Computed values

At the r²SCAN+rVV10 with HSE06 band edges + a hydrogenic model with r²SCAN's band mass level, C incorporated on the Bi sublattice in rhombohedral Bi<sub>2</sub>Se<sub>3</sub> (R-3m) (remark: spin-orbit coupling matters here, and is left out; this method missed its lab check) shows a (+1/0) level relative to the valence band maximum of 0.81 eV and a (+1/0) level's depth below the conduction band minimum of 0.00 eV.
According to G₀W₀@r²SCAN + r²SCAN relaxation energies, Ti incorporated on the In sublattice in Al<sub>3</sub>InP<sub>4</sub> (P-43m) (ordered alloy) (remark: less sure for a partly filled d or f shell; the host's gap may be too narrow; not converged with the cell's size; not checked against measurements) has a (+1/0) level relative to the valence band maximum of 1.43 eV.
At the r2SCAN level, a complex of Ti incorporated on the Hf sublattice and La incorporated on the Zr sublattice in HfO<sub>4</sub>Zr (Pc) (ordered alloy, lowest-energy configuration for each charge state) (remark: its two charges lie on unlike sites or axes; not checked against measurements) shows a (-1/-2) level relative to the valence band maximum of 3.44 eV, a rate of change with pressure of E<sub>T</sub> − E<sub>V</sub> for the (-1/-2) level of 19 meV/GPa and a shift per unit pressure of the (-1/-2) trap depth measured from the conduction band edge, E<sub>C</sub> − E<sub>T</sub> of -6 meV/GPa.
At the DD-r²SCAN level, H in an interstitial position in O<sub>4</sub>SiZr (I4<sub>1</sub>/amd) (N↑ − N↓ equivalent to 0 μB at q = +1 and 1 μB at q = 0) (remark: one charge is never the lowest (negative U)) shows a (+1/0) level relative to the valence band maximum of 6.43 eV and a (+1/0) level's depth below the conduction band minimum of 1.25 eV.
At the r2SCAN level, As incorporated on the O sublattice in bixbyite In<sub>2</sub>O<sub>3</sub> (Ia-3) (net spin moment: 0 μB for charge +5, 1 μB for charge +4, metastable defect configuration for charge +5) (remark: it has rearranged away from the named sites; one charge is never the lowest (negative U); an unsure charge correction; this method missed its lab check) shows a (+5/+4) level relative to the valence band maximum of 0.69 eV and a (+5/+4) level's depth below the conduction band minimum of 0.98 eV.
At the G₀W₀@r²SCAN + r²SCAN relaxation energies level, P on Ga's site in Ga7AlAs8 (F-43m) (an ordered alloy, on the 4a site with 4 As neighbours at a mean 2.46 Å) (remark: spin-orbit coupling matters here, and is left out; not converged with the cell's size; not checked against measurements) shows a (+2/+1) level relative to the valence band maximum of 0.72 eV and a (+1/0) level relative to the valence band maximum of 1.02 eV.
At the r²SCAN with HSE06 band edges + a polaron self-interaction correction level, Sn incorporated on the C sublattice in CN<sub>4</sub>Si<sub>2</sub> (Aea2) (remark: a charge may not be stable; the host's gap may be too narrow) shows a (+1/0) level relative to the valence band maximum of 0.91 eV and a (+1/0) level's depth below the conduction band minimum of 4.87 eV.
According to r²SCAN with HSE06 band edges, Ir incorporated on the Al sublattice in Al<sub>3</sub>As<sub>4</sub>In (P-43m) (ordered alloy) (remark: spin-orbit coupling matters here, and is left out; less sure for a partly filled d or f shell; a charge may not be stable) has a (+2/+1) level relative to the valence band maximum of 0.25 eV and a (+2/+1) level's depth below the conduction band minimum of 1.90 eV.
According to r2SCAN, As incorporated on the O sublattice in m-O<sub>2</sub>Zr (O site with 3 Zr ligands, mean bond length 2.09 Å, net spin moment 0 μB when the charge is +5 and 1 μB when it is +4, metastable geometry at charge +4) (remark: it has rearranged away from the named sites; one charge is never the lowest (negative U); this method missed its lab check) has a (+5/+4) level relative to the valence band maximum of 2.03 eV and a (+5/+4) level's depth below the conduction band minimum of 2.12 eV.
At the HSE06 level, B on Si's site next to a vacancy of N in β-Si3N4 (P63/m) (on the N site with 3 Si neighbours at a mean 1.73 Å, net spin 0 μB at charge +2 and 1 μB at charge +1) (remark: one charge is never the lowest (negative U)) shows a (+2/+1) level relative to the valence band maximum of 1.59 eV and a (+2/+1) level's depth below the conduction band minimum of 4.18 eV.
At the r²SCAN with HSE06 band edges + a hydrogenic model with r²SCAN's band mass level, Na in an interstitial position in MgSe<sub>4</sub>Zn<sub>3</sub> (P-43m) (ordered alloy) (remark: a lower state may be missing; the host's gap may be too narrow) shows a (+1/0) level relative to the valence band maximum of 2.61 eV and a (+1/0) level's depth below the conduction band minimum of 0.03 eV.
At the G₀W₀@r²SCAN + r²SCAN+rVV10 relaxation energies level, W incorporated on the Pb sublattice in galena (PbS) (Fm-3m) (remark: spin-orbit coupling matters here, and is left out; less sure for a partly filled d or f shell; a charge may not be stable; not converged with the cell's size; not checked against measurements) shows a (+4/+3) level relative to the valence band maximum of 0.60 eV.